Computed values

Compound	System	Functional	Remark	Nuclear quadrupole coupling constant C_Q of ¹⁷O [MHz]
low-density a-InGaZnO4 (ρ = 4.75 g/cm³)	O atom (bonded to 2 In and 2 Zn; 3.78 Å from the defect) at an O vacancy holding one H (charge +1; as H on metal; the missing O was bonded to 2 In and 1 Ga; nearest metals Ga at 1.8 Å, In at 2.3 Å, In at 2.4 Å, Ga at 3.3 Å and Zn at 3.4 Å)	LAK on r2SCAN geometries	such values missed their lab check; a learned potential made the glass	3.86
amorphous In-Zn oxide (In:Zn = 1:3)	O atom (bonded to 4 Zn; 3.02 Å from the defect) at an O vacancy holding one H (charge -1; as H on metal; the missing O was bonded to 1 In and 3 Zn; nearest metals In at 1.4 Å, Zn at 1.8 Å, Zn at 2.1 Å, Zn at 2.7 Å and Zn at 3.3 Å)	HSE06 on r2SCAN geometries	such values missed their lab check; a learned potential made the glass; it may ionize in a larger cell; metals trap two of the electrons, and in HSE06 such forms are almost never as stable as charge +1	-2.39